Q: What does r2SCAN give for the Σ99 (771)[1-10] symmetric tilt grain boundary in diamond-cubic Ge (remark: not checked against measurements)?
A: The bulk W_sep on the GB planes is 2.46 J/m^2.

Task: estimate the rev-vdW-DF2 result for the reaction Ti(N(CH3)2)2Cp(NH)* → Ti(N(CH3)2)Cp(NH)* + N(CH3)2* on N/Ti-terminated TiN(100) (remark: this method puts whole depositions too far uphill).
Answer: energy of reaction with all species adsorbed separately -0.68 eV

Task: estimate the ωB97M-V//ωB97X-D3(BJ) result for the HfHCl⁺ + Cl + 2e⁻ channel in electron ionization of gaseous HfHCl2 (remark: not checked against measurements).
Answer: thermochemical onset at 0 K 12.58 eV

Q: What does rev-vdW-DF2 give for CHCHCHCHCCH adsorbed on Mo(111) (remark: this method missed its lab check)?
A: The formation energy (reference species: CH4(g), H2(g)) is 4.59 eV.

Q: What does rev-vdW-DF2//r2SCAN+rVV10 give for the removal of one surface atom as H2O(g) on initially bare MgO(100), after adsorbing 5.7 HBr per nm² (1.41 nm² cell) (remark: not checked against measurements; a rebuilt layer, which a real surface needn't reach; an upper bound)?
A: The energy of removal at the most favourable site found, using surface ligands where any are needed is 1.89 eV.

Task: estimate the optB88-vdW//r2SCAN+rVV10 result for the reaction HfCp(NMe2)3 → C11H22HfN3* + H* (by C-H scission; HfCp(NMe2)3 = (cyclopentadienyl)tris(dimethylamido)hafnium) at a full inhibitor layer of methanethiol (bound by MeSH → CH3S* + ½ H2; 6.3 per nm²) on pristine Ru(0001) (1.57 nm² surface unit cell) (remark: not checked against measurements; an unconfirmed saddle; the inhibitors move aside, over an unknown barrier).
Answer: TS energy relative to separated reactants 1.17 eV, activation energy from the adsorbed state 2.01 eV and transition-state energy difference between the inhibited and uninhibited surfaces (inhibited − uninhibited, each at its best site) 3.35 eV

Task: estimate the PBE0-D3(BJ)/SMD//B3LYP-D4 with no outer waters result for the aqueous complexation reaction [Ga(H2O)6]³⁺ + C3H6NO2⁻ = [Ga(C3H6NO2)(H2O)4]²⁺ + 2 H2O (ligand, in any protonation state: L-alaninate) (remark: the same calculation in ωB97M-V/SMD missed its lab check; the method's mean absolute error on like measurements is 8.8 log units).
Answer: log10 of the complex formation constant at 25 °C 23.1

Q: What does B2GP-PLYP-D3(BJ)//ωB97X-D3(BJ) give for the gas-phase ion-pair formation e⁻ + AlCpH2 → AlCpH⁺ + H⁻ + e⁻ (remark: not checked against measurements)?
A: The thermochemical onset at 0 K is 8.08 eV.

Q: What does r2SCAN give for an unsupported nanowire of diameter 0.42 nm with its axis along [110], made of NbP (I4_1md) (4-atom Nb2P2 repeat unit) (remark: this method missed its lab check on elements' work functions; the relaxation wasn't fully converged; magnetic here, unlike the bulk, perhaps spuriously)?
A: The workfunction ϕ is 4.39 eV.

Task: estimate the r2SCAN result for interfacial diffusion of Mn along the N-terminated Cu(111)–TiN(111) coincidence boundary (4:3 coincidence cell, rotation angle 30°, TiN strained by -2.4% and -2.4%) (remark: this method missed its lab check; an idealized interface).
Answer: relative stability of substitutional Mn (energy above the lowest-energy Mn state there) 0.00 eV and substitutional manganese–copper vacancy pair energy relative to the most stable manganese state there 0.16 eV

Task: estimate the r2SCAN result for N_O in amorphous Ga-Zn oxide (Ga:Zn = 1:1) (net charge 0, bond distances: N-Ga 1.86 Å, N-Zn 1.86/1.94 Å) (remark: a learned potential made the glass).
Answer: q_Bader of that N -1.16 e

Task: estimate the r2SCAN result for an O atom (bonded to 2 In and 1 Ga; 2.99 Å from the defect) at an O vacancy (charge 0; the missing O was bonded to 2 In and 1 Zn; nearest metals Zn at 1.6 Å, In at 1.9 Å, In at 2.5 Å, Ga at 3.0 Å and Ga at 3.5 Å) in low-density a-InGaZnO4 (ρ = 4.75 g/cm³) (remark: such values missed their lab check; a learned potential made the glass).
Answer: ¹⁷O C_Q 4.56 MHz and quadrupole asymmetry parameter η 0.11

Task: estimate the transition-state theory on rev-vdW-DF2//r2SCAN+rVV10 result for the etch step *ReBr + *Br → ReBr2(g) (the Re is an adatom, and takes Br from the terrace) on Re(0001) with 3.8 Br per nm² on its terrace (1.05 nm² cell) (remark: not checked against measurements; a higher saddle may lie on the way; the products lie above the transition state).
Answer: lg(k/s⁻¹) for passage over the barrier at 25 °C 5.8, lg(k/s⁻¹) for passage over the barrier at 250 °C 8.7 and lg(k/s⁻¹) for passage over the barrier at 600 °C 10.3

Q: What does r2SCAN-D4/SMD//B3LYP-D4 give for hydrolytic cleavage of the silicon–carbon bond in Si(OH)F2-CH2SiH3 (a molecular model for SiC or SiCO) by H3O⁺ in aqueous acid (1 M etchant, 3 more waters treated explicitly, associative channel) (remark: this method missed its lab check; probably too high, as the hydronium must stay beside the bond)?
A: The Gibbs free energy of the reactant complex relative to the separated reactants at 25 °C is 28.6 kJ/mol, the Gibbs free energy of the first transition state (Si-O bond formation) relative to the separated reactants at 25 °C is 60.0 kJ/mol, the Gibbs energy at 25 °C of the second activated complex (Si–C bond scission and 3 hydrogen transfers) taking the separated reactants as zero is 169.9 kJ/mol and the ΔG(separated reactants → product complex) at 25 °C is -38.1 kJ/mol.

Task: estimate the PBEsol (partly with r2SCAN force constants) + T-matrix and Boltzmann transport result for In(Be) in wurtzite BeO (P6_3mc) (+1 charge state, 1 × 10²⁰ defects per cm³, excluding scattering by free carriers, isotropic average) (remark: the same calculation in r2SCAN missed its lab check on dopants that give free carriers; the defect's scattering is probably a little low; from a small supercell, whose images affect the defect strongly).
Answer: lattice thermal conductivity at room temperature with defect scattering from force-constant changes only 196 W/m·K

Q: What does ωB97M-V//ωB97X-D3(BJ) give for the gas-phase protolysis Cu(iPr-amd) + CH3OH → Cu(CH3O) + HiPr-amd (HiPr-amd: N,N'-diisopropylacetamidine, iPr-amd: N,N'-diisopropylacetamidinate) (remark: this method missed its lab check on transition metals' reaction enthalpies)?
A: The ΔrH(298 K) is 59.5 kJ/mol, the reaction free energy ΔG at 100 °C and 1 bar is 54.0 kJ/mol, the reaction free energy ΔG at 200 °C and 1 bar is 52.3 kJ/mol, the reaction free energy ΔG at 300 °C and 1 bar is 50.6 kJ/mol and the reaction free energy ΔG at 400 °C and 1 bar is 48.8 kJ/mol.

Q: What does transition-state theory on optB88-vdW//r2SCAN+rVV10 give for the reaction Ru(chd)(CO)2* + H2 → Ru(chd)(CO)2(H2) (which leaves the surface) on methylated amorphous SiO2 (a model of SiOCH), with 2.8 Si-CH3 and 1.4 OH per nm², carrying the product of Ru(chd)(CO)3 → Ru(chd)(CO)2* + CO (1.45 nm² slab cell, gas phase at 10 Pa) (remark: not checked against measurements; one patch of a glass that a learned potential made; the slab may have a lower form)?
A: The log10 of the net rate per site in s⁻¹ at 150 °C, ignoring competing reactions is 1.2, the log10 of the net rate per site in s⁻¹ at 250 °C, ignoring competing reactions is 1.9, the log10 of the net rate per site in s⁻¹ at 350 °C, ignoring competing reactions is 2.4 and the log10 of the net rate per site in s⁻¹ at 450 °C, ignoring competing reactions is 2.7.

Task: estimate the B2GP-PLYP-D3(BJ)//ωB97X-D3(BJ) result for the gas-phase ion-pair formation e⁻ + TaCl3(NMe2) → TaCl2(NMe2)⁺ + Cl⁻ + e⁻ (remark: not checked against measurements).
Answer: thermochemical onset at 0 K 7.50 eV

Task: estimate the r2SCAN ΔSCF on r2SCAN+rVV10 geometries result for a surface Ru atom (bonded to H, 6 Al and 4 Ru, and to 2 B of the adsorbate; 0.2 Å above the adsorbate-free surface's top heavy atom) beside reacted B2H6 (split into B2H4 (on Ru) and 2 × H (on Ru)) on bare (110) face of RuAl (coverage 1.00 × 10¹⁴ cm⁻²) (remark: its lab check passed, but had no case like this; other products may be lower).
Answer: Ru 3d5/2 core-level shift with respect to the substrate line 0.64 eV, initial-state term of ΔEB(Ru 3d5/2) relative to the substrate line 0.53 eV and final-state (screening) contribution to the Ru 3d5/2 binding energy shift from the substrate line 0.11 eV

Task: estimate the RPBE on r2SCAN+rVV10 geometries result for Li single atom on a free-standing 1H-WS2 monolayer with a single O-for-S substitution in the top S layer (remark: not checked against measurements).
Answer: energy barrier for penetration through the sheet from above, measured from the landing site 5.36 eV and Eb(bottom→top) through the sheet, referenced to the landing site 5.03 eV

Task: estimate the CCSD(T)//PBE0-D3(BJ) result for the gas-phase reaction [GaMe2Et]2 → 2 GaMe2Et.
Answer: enthalpy change of dissociation at 298 K 30.3 kJ/mol

Q: What does r2SCAN give for an In atom (bonded to 6 O; 3.77 Å from the defect) (the lower in shift of 2 such) at an O vacancy (charge +2; the missing O was bonded to 2 In, 1 Ga and 1 Zn; nearest metals Ga at 2.3 Å, In at 2.3 Å, In at 2.5 Å, Zn at 2.7 Å and In at 3.6 Å) in amorphous In-Ga-Zn-O (In:Ga:Zn = 4:1:1) (remark: not checked against measurements; a learned potential made the glass; includes a lasting rearrangement of the glass; without the cell's charged background, about 0.2 eV higher per unit of positive charge; with the core hole its sign may differ)?
A: The initial-state indium 1s core-electron binding energy minus its mean value in the film without defects is -0.05 eV and the change in the atom's initial-state In 1s binding energy on introducing the defect is 0.03 eV.

Task: estimate the PBEsol result for (Ca, Ge)-codoped w-GaN with Ca on 25% and Ge on 25% of cation sites (no applied stress, one SQS realization with cell contents Ga24Ca12Ge12N48, uniformly poled (one domain)) (remark: the same calculation in r2SCAN+rVV10 missed its lab check).
Answer: d33 7.9 pm/V, d31 -3.6 pm/V, d15 -3.7 pm/V and d33,f of a substrate-clamped film along the c axis 4.78 pm/V

Task: estimate the r2SCAN ΔSCF on r2SCAN+rVV10 geometries result for a surface O atom (bonded to Hf, and to Mo of the adsorbate; accepting an H bond from O; level with the adsorbate-free surface's top heavy atom) beside the adsorbed product of the step O-H* + Mo(NtBu)2(NMe2)2 → O-Mo(NtBu)2(NMe2)* + HNMe2 on hydroxylated monoclinic HfO2 (-111) facet with 2.3 terminal OH and 2.3 μ-OH groups per nm² (coverage 0.76 × 10¹⁴ cm⁻²) (remark: its lab check passed, but had no case like this; the product may have lower forms).
Answer: oxygen 1s ionisation energy referred to the adsorbate-free surface's vacuum level after calibration against a single measured line 535.15 eV, O 1s core-level shift with respect to the substrate line -0.06 eV, initial-state term of ΔEB(O 1s) relative to the substrate line 0.28 eV and final-state (screening) contribution to the O 1s binding energy shift from the substrate line -0.34 eV